First-principles data

AlPtLu (100) surface (space group Pnma), 10.0-Å-thick slab by r2SCAN meta-GGA (remark: doubtful) → DOS near E_F (about ±0.2 eV) 0.533 states/eV per atom
AlGa₅Co₆ (010) surface (space group Cmmm), 12.0-Å-thick slab by r2SCAN meta-GGA → DOS near E_F (about ±0.2 eV) 0.497 states/eV per atom